Calculated properties

We ran r2SCAN meta-GGA on V2Re [P-3m1] and found that its atomic volume is 13.6 A^3/atom.